- amorphous Ga-Zn oxide (Ga:Zn = 1:2), 14 O atoms (those within 4 Å of the defect) at an O vacancy holding one H (charge +1; as H on metal; the missing O was bonded to 1 Ga and 2 Zn; nearest metals Ga at 1.7 Å, Zn at 1.9 Å, Zn at 3.3 Å, Zn at 3.3 Å and Ga at 3.3 Å): r²SCAN (remark: not checked against measurements; a learned potential made the glass; without the cell's charged background, about 0.2 eV higher per unit of positive charge) mean initial-state O 1s core-level shift (CLS) in binding energy vs. the same atoms without the defect 0.05 eV
- wurtzite gallium nitride in P63mc, complex of a Be interstitial defect and a substitutional Fe impurity at the Ga site, charge +1, Cs symmetry, local vibrational mode: the 2nd highest of 7: PBEsol at r²SCAN's lattice (remark: may lie within the host's longitudinal optical band) harmonic wavenumber ν̃ 766 cm^-1
- monoclinic HfO2 in P21/c, Ca on Hf's site next to W on Hf's site, charge +1, spin 1/2, about C1 symmetry: HSE (remark: this charge is never the stable one) total spin population on the Ca atoms 0.00 electrons, total spin population on the Hf atoms -0.03 electrons, total spin population on the O atoms 1.03 electrons, total spin population on the W atoms 0.00 electrons
- hydroxylated monoclinic ZrO2(-111) with 2.3 terminal OH, 2.3 bridging OH and 2.3 H2O per nm², etch step *Zr + *OH + HF(g) + NH3(g) → *Zr-F + H2O(g) + NH3(g) (HF turning OH into H2O, with NH3 as the proton's relay), 1.33 nm² slab model: r²SCAN+rVV10 (remark: the saddle covers only a later part of the step) zero-point correction to the activation barrier (from the start of the path) -0.11 eV, ZPE correction to the transition-state energy relative to the separated reactants 0.12 eV
- α-quartz SiO2 in P3221, B on Si's site next to interstitial Na, charge -1, spin 1/2, about C1 symmetry, nucleus: O with 2 Si at 1.62 to 1.63 Å, 3.26 Å from the atom with the most spin: PBEsol on HSE06 geometries (remark: this charge is never the stable one) Fermi contact hyperfine coupling a_iso of ¹⁷O -25.4 MHz, anisotropic ¹⁷O hyperfine coupling constant b (A∥ = a + 2b) -2.48 MHz, ¹⁷O NQCC -5.30 MHz, spin density integrated over the atom's Voronoi cell 0.037 electrons
- non-crystalline In–Ga–Zn oxide with [In]:[Ga]:[Zn] = 2:1:2, Ga atom (bonded to 5 O; 3.89 Å from the defect) at an O vacancy (charge 0; the missing O was bonded to 2 In and 1 Zn; nearest metals In at 1.9 Å, Zn at 2.3 Å, Zn at 2.6 Å, In at 2.7 Å and Zn at 3.2 Å): r²SCAN (remark: such values missed their lab check; a learned potential made the glass; it may ionize in a larger cell) ⁷¹Ga quadrupole coupling constant (C_Q) -18.3 MHz, EFG asymmetry parameter η 0.21
- α-Ga2O3 in R-3c, S on O's site, neutral, 1e20 defects/cm³: r²SCAN + T-matrix and Boltzmann transport (remark: this method missed its lab check) mean phonon-defect scattering rate τ⁻¹ at 1.5 THz from the mass perturbation VM alone 0.012 ns⁻¹, mean phonon-defect scattering rate τ⁻¹ at 2 THz from the mass perturbation VM alone 0.037 ns⁻¹, mean phonon-defect scattering rate τ⁻¹ at 3 THz from the mass perturbation VM alone 0.18 ns⁻¹, mean phonon-defect scattering rate τ⁻¹ at 4 THz from the mass perturbation VM alone 0.49 ns⁻¹, mean phonon-defect scattering rate τ⁻¹ at 6 THz from the mass perturbation VM alone 0.55 ns⁻¹, mean phonon-defect scattering rate τ⁻¹ at 8 THz from the mass perturbation VM alone 12 ns⁻¹
- HfB2 in P6/mmm, Zr migration by the vacancy mechanism, on Hf's site, paired with a vacancy of Hf: RPBE on r²SCAN geometries (remark: the same calculation in r2SCAN missed its lab check; may not be converged with the cell's size) Ea for diffusion at constant cv 6.36 eV
- non-crystalline In–Ga–Zn oxide with [In]:[Ga]:[Zn] = 1:1:2, Ga atom (neighbours O at 1.81, 1.84 and 1.85 Å; H at 1.69 Å; nearest metal Zn at 2.87 Å; 1.69 Å from the defect) at an O vacancy with one H 3.4 Å away (charge -1; as H on metal; the missing O was bonded to 1 Ga and 3 Zn; the metals nearest to the vacant site are Zn at 1.5 Å, Ga at 1.6 Å, Zn at 2.8 Å, Zn at 3.3 Å and Zn at 3.4 Å): r²SCAN ΔSCF (remark: not checked against measurements; a learned potential made the glass; metals trap two of the electrons, and in HSE06 such forms are almost never as stable as charge +1; without the cell's charged background, about 0.2 eV higher per unit of positive charge) Ga 2p XPS binding energy shift vs. the mean over Ga atoms in the defect-free film 0.37 eV
- Hf0.75Zr0.25O2:Ba (Pca2₁, 3.12% cation-site substitution, 1.56% of O sites vacant for charge balance), 0 GPa, one Hf23Zr8BaO63 quasirandom supercell, lowest of the unconstrained ferroelectric switching paths found, 32 formula units: r²SCAN+rVV10 (remark: not checked against measurements; may be too low) energy barrier for polarization reversal 51.4 meV per formula unit
- atomic Cl on TaSi2(10-12), Si termination, precovered by 9.2 Cl per nm², lateral cell area: 1.53 nm²: rev-vdW-DF2 (remark: the surface itself rearranges; the layer rearranges into a higher form than its reference, and a lower one may exist; an adsorbed state may be short-lived; the layer has a lower arrangement that the search missed; may include a further rebuilding of the surface; the layer is metastable) shortest Cl–Si bond length between adsorbate and surface 2.30 angstrom, shortest Cl–Ta bond length between adsorbate and surface 2.59 angstrom
- non-crystalline In–Ga–Zn oxide with [In]:[Ga]:[Zn] = 10:1:1, In atom (neighbours O at 2.08, 2.10, 2.17, 2.18, 2.26 and 2.27 Å; nearest metal Zn at 3.01 Å; 2.6 Å from the defect) at interstitial H (charge +1; as a hydroxyl; nearest metals In at 2.6 Å, In at 2.6 Å, Zn at 2.7 Å, In at 2.8 Å and In at 3.3 Å): r²SCAN (remark: such values missed their lab check, which had only other elements; a learned potential made the glass) ¹¹⁵In C_Q -207 MHz, EFG asymmetry parameter η 0.42
- diamond (carbon), B interstitial defect, overall spin moment 0 μB when the defect charge is -1, 1 μB when it is -2, metastable arrangement when it is -1: DD-r²SCAN (remark: the same atoms are lower as another defect; such barriers missed their lab check, and real ones can be far lower) classical electron trapping barrier from configuration-coordinate potential energy curves, defect charge -1 before capture 0.06 eV, nonradiative electron capture barrier in the Marcus approximation, charge state -1 before capture 0.08 eV
- rhombohedral lithium tantalate in R3c, (10-11) facet, LiNbO3-type structure, 16.9 Å slab relaxed in a 1×1 surface cell, corrugated cut interlocking by 0.60 Å, O-terminated on both faces, on one face, O atom 1.38 Å below the outermost atom: r²SCAN (remark: may depend on the slab's thickness; the slab may have begun to change phase, so it may depend on the thickness) outward displacement from the ideal bulk position -0.06 angstrom, displacement parallel to the surface from the ideal bulk site 0.05 angstrom, Bader charge -1.31 e, shortest O-Li interatomic distance 1.8 angstrom
- cubic trinickel silicide in Pm-3m, substitutional Bi impurity at the Si site, chemical potentials bounded by the elemental phases or spontaneous vacancy formation, competing compounds not considered: PBEsol on r²SCAN geometries (remark: not checked against measurements) dissolution energy of Bi from bulk Bi (Ni-rich) 1.24 eV, dissolution energy of Bi from bulk Bi (Si-rich) 3.35 eV
- amorphous indium-zinc oxide (1:3 In:Zn), O atom (bonded to 1 In and 3 Zn; 2.88 Å from the defect) at interstitial H (charge -1; as H on metal; nearest metals Zn at 1.6 Å, In at 1.9 Å, Zn at 2.7 Å, Zn at 3.0 Å and Zn at 3.1 Å): r²SCAN (remark: not checked against measurements; a learned potential made the glass; usually not the lowest form at this charge; without the cell's charged background, about 0.2 eV higher per unit of positive charge; with the core hole its sign may differ) initial-state O 1s core-level shift (CLS) from the mean O binding energy in the defect-free film -0.01 eV, initial-state O 1s core-level binding energy shift relative to the same atom in the defect-free structure -0.11 eV
- V_O + S near the interface of a-SiO2 on a-InGaZnO4, at a depth of 6.4 Å in amorphous InGaZnO4 from interface 1: HSE (remark: one site in one model; a nearby site is lower; a lower state of another sort isn't counted; a lower structure may be missing; the passivant doesn't stay bonded at the defect; includes a wider rearrangement of the stack; an unsure charge correction; not checked against measurements) ΔE_pass vs. orthorhombic S8 (exothermic < 0), EF at midgap of a-InGaZnO4 -2.81 eV, reaction energy of defect + H2S → passivated defect + H2 (negative if exothermic), Fermi level at mid-gap of amorphous InGaZnO4 -2.39 eV
- bare hexagonal La2O3(0001), recoil ejection of O from the surface, 10.56 eV O recoil perpendicular to and away from the surface, outermost site, 3 O–La surface bonds, cell area 1.20 nm², 0 K, one run: r²SCAN molecular dynamics force on O at 48.08 fs (positive back toward the surface) 0.67 eV/Å, force on O at 57.44 fs (positive back toward the surface) 0.46 eV/Å
- bare wurtzite ZnO(10-10), ordered monolayer of the phosphonic acid C6H6F9O3P (R-PO(OH)2 → RPO3H* + H*, R = 1H,1H,2H,2H-perfluorohexyl, H* on a surface anion), 2.98 molecules per nm², 1 per cell: optB88-vdW on rev-vdW-DF2 geometries (remark: this kind of calculation missed its lab check; such changes were mostly too negative) work function shift ΔΦ on coating (vacuum-level step, excluding band bending) 0.89 eV
- interstitial Mg in amorphous CaMgSi2O6, total charge +2, sample mean over the set of cells: PBEsol on r²SCAN geometries (remark: not checked against measurements; a learned potential made the glass; a lower path may be missing) energy barrier to migrate 10 Å from the most stable site 2.09 eV
- N2H4(ad) → 2 NH2(ad) on Mo(110) ((CH3)3CN precoverage: 2.9 nm⁻²), lateral cell area: 1.75 nm²: rev-vdW-DF2 N–N separation in the transition state of the bond undergoing scission 1.79 angstrom, magnitude of the TS imaginary frequency with the slab atoms held fixed 561 cm^-1, Q_ads^TS (Bader, net) -0.23 e, ZPE correction to Ea,fwd -0.09 eV
- free-standing wz-GaN(0001) (bulk space group P6_3mc, thickness of 7 cation layers), 2 × 2, OH⁻ and H⁺ adsorbed on the positive and negative faces respectively, 3 of each per cell, 1 Al for Ga per 35 Å² cell in the middle layers: r²SCAN+rVV10 (remark: not checked against measurements) average bond-vector distortion on doping, cation layer 7 counted from the P⁺ face 0.00 angstrom
- bixbyite In2O3 in Ia-3, Ti on In's site next to interstitial O, charge +2, C1 symmetry: PBEsol at r²SCAN's lattice (remark: further local modes may be missing) oxygen–oxygen bond distance in the defect centre 1.359 angstrom
- Al monomer at an A step (square microfacet) on Ag(111): RPBE (remark: the same calculation in r2SCAN+rVV10 missed its lab check on barriers; the adatom is metastable, as it's lower once it enters or rearranges the surface) activation energy for adatom hopping on the upper terrace 0.040 eV, energy barrier for hops parallel to the step, at its lower edge 0.397 eV, downhill hopping barrier across the step, from the upper edge 0.326 eV, EES (hopping), descent saddle relative to terrace saddle 0.278 eV, step-descent barrier by exchange, from the upper step edge 0.000 eV, Schwoebel barrier for exchange at the step edge (descent saddle less terrace saddle) -0.048 eV